Q: What does r2SCAN give for the (10-12) surface of ScW2C3 (P63/mmc)?
A: The specific surface energy is 2.86 J/m².

Q: What does r2SCAN give for the (111) surface plane of tetragonal Lu5CN4 (P4/nmm, tetragonal)?
A: The specific surface energy is 1.43 J/m².

Task: estimate the r²SCAN+rVV10 result for the (0001) surface plane of rhombohedral Ni3Te4 (R-3m, rhombohedral) (without spin polarization).
Answer: specific surface energy 0.31 J/m²

Task: estimate the r2SCAN result for the (001) surface plane of tetragonal Mg2HgCdS4 (P-42m, tetragonal).
Answer: specific surface energy 0.48 J/m²

Task: estimate the r2SCAN result for the (01-17) surface plane of trigonal CoGa4N5 (P3m1, trigonal).
Answer: specific surface energy 1.98 J/m²

Task: estimate the r2SCAN result for the (110) surface plane of orthorhombic TaPt2 (Cmcm, orthorhombic).
Answer: specific surface energy 2.28 J/m²

Task: estimate the r2SCAN result for the (100) surface plane of tetragonal LiBiS2 (I41/amd, tetragonal).
Answer: specific surface energy 0.21 J/m²

Task: estimate the r²SCAN+rVV10 result for the (100) surface plane of orthorhombic Cs2CdGeTe4 (Pca21, orthorhombic).
Answer: specific surface energy 0.34 J/m²

Task: estimate the r2SCAN result for the (001) surface plane of tetragonal WRh (P4/mmm, tetragonal).
Answer: specific surface energy 3.21 J/m²

Q: What does r2SCAN give for the (114) surface of KMnTe2 (I-4m2)?
A: The specific surface energy is 0.13 J/m².

Task: estimate the r2SCAN result for the (111) surface of In4AsSe3 (Pm-3m).
Answer: specific surface energy 0.27 J/m²

Task: estimate the r²SCAN+U result for the (101) surface plane of orthorhombic TlYNi2O7 (Imma, orthorhombic) (without spin polarization) (remark: may be polar).
Answer: specific surface energy 1.32 J/m²

Task: estimate the r2SCAN result for the (110) surface of La2NdGa3Al2O12 (I41/acd) (remark: perhaps lowered by a distortion).
Answer: specific surface energy 1.76 J/m²

Q: What does r2SCAN give for the (011) surface plane of orthorhombic CoNi (Pmma, orthorhombic)?
A: The specific surface energy is 2.41 J/m².

Q: What does r2SCAN give for the (101) surface of Pd5InAs (P4/mmm)?
A: The specific surface energy is 1.37 J/m².

Q: What does r2SCAN give for the (331) surface plane of cubic YIrH6 (F-43m, cubic) (remark: may be polar)?
A: The specific surface energy is 0.92 J/m².

Task: estimate the r2SCAN result for the (113) surface plane of tetragonal Zn2SnSi2As2Se (P-4m2, tetragonal).
Answer: specific surface energy 0.71 J/m²

Q: What does r²SCAN+rVV10 give for the (11-2) surface plane of monoclinic K2HgZn2GeTe6 (C2/c, monoclinic)?
A: The specific surface energy is 0.34 J/m².

Q: What does r2SCAN give for the (112) surface of Sc2Ni2GeTe (I-42d) (no spin) (remark: may be polar)?
A: The specific surface energy is 1.52 J/m².

Task: estimate the r2SCAN result for the (100) surface plane of tetragonal Ba4Pb3Ti4Nb4O24 (P-42m, tetragonal).
Answer: specific surface energy 0.96 J/m²

Task: estimate the r2SCAN result for the (101) surface plane of triclinic In2B3Se3 (P-1, triclinic) (remark: perhaps lowered by a distortion).
Answer: specific surface energy 0.12 J/m²

Task: estimate the r2SCAN result for the (221) surface plane of tetragonal Co7Ni8Ga (P4/mmm, tetragonal).
Answer: specific surface energy 2.13 J/m²

Q: What does r2SCAN give for the (001) surface plane of monoclinic molybdenum monoboride (P21/m, monoclinic)?
A: The specific surface energy is 3.03 J/m².

Q: What does r2SCAN give for the (100) surface of BiSn4PTe4 (Pnma)?
A: The specific surface energy is 0.12 J/m².